the gas-phase ion-pair formation e⁻ + Hf(NMe2)3(OH) → Hf(NMe2)3⁺ + OH⁻ + e⁻ was studied in r2SCAN-D4//ωB97X-D3(BJ) (remark: not checked against measurements), where its thermodynamic threshold energy at 0 K equals 9.26 eV.
Within r2SCAN-D4//ωB97X-D3(BJ), the gas-phase dissociative ionization e⁻ + SeH(SMe) → SeH⁺ + SMe + 2 e⁻ (remark: not checked against measurements) is found to have a thermodynamic threshold energy at 0 K of 12.13 eV.
the gas-phase ion-pair formation e⁻ + MoBr5 → MoBr4⁺ + Br⁻ + e⁻ was studied in r2SCAN-D4//ωB97X-D3(BJ) (remark: not checked against measurements), where its thermodynamic threshold energy at 0 K equals 6.32 eV.
Within PBE0-D3(BJ)//ωB97X-D3(BJ), the gas-phase dissociative ionization e⁻ + TaCl2Br2 → TaCl2Br + Br⁺ + 2 e⁻ (remark: not checked against measurements; a ground state's spin is unsure) is found to have a thermodynamic threshold energy at 0 K of 15.57 eV.
the gas-phase dissociative electron attachment e⁻ + Si(OH)(OtBu)3 → Si(OH)(OtBu)2 + OtBu⁻ was studied in r2SCAN-D4//ωB97X-D3(BJ) (remark: not checked against measurements), where its thermodynamic threshold energy at 0 K equals 3.37 eV.
Within ωB97M-V//ωB97X-D3(BJ), the polar dissociation of an isolated RhHCl molecule to RhCl⁺ and H⁻ by electron impact (remark: not checked against measurements) is found to have a thermodynamic threshold energy at 0 K of 10.72 eV.
the electron-impact fragmentation of C2F3I gas into the positive ion CFI⁺ and the negative ion CF2⁻ (parent molecule: trifluoroiodoethylene) was studied in ωB97M-V//ωB97X-D3(BJ) (remark: not checked against measurements), where its thermodynamic threshold energy at 0 K equals 12.87 eV.
the gas-phase dissociative electron attachment e⁻ + Bi(NMe2)2 → Bi(NMe2)⁻ + NMe2 was studied in PBE0-D3(BJ)//ωB97X-D3(BJ) (remark: not checked against measurements), where its thermodynamic threshold energy at 0 K equals 0.33 eV.